compound & symmetry & system & functional & result \\
\hline
cubic LaYMn$_{2}$Al$_{6}$ & Fm$\bar{3}$m, no. 225 & - & HSE06 & computed band gap 0.00 eV \\
hexagonal ScZrCu$_{4}$Ga$_{2}$ & P$\bar{6}$m2, no. 187 & - & r²SCAN & density of states within about 0.4 eV of the Fermi level 0.418 states/eV per atom \\
HfZr2Ti4N7 & R3m & B substituting for N (site 7 of 7), 14.3% B & MS-B86bl & density of states within about 0.4 eV of the Fermi level 0.364 states/eV per atom \\
Ba2HgAsBi & Cmc21 & (100) surface, 7.2 Å film & HSE06 & electron affinity 2.56 eV \\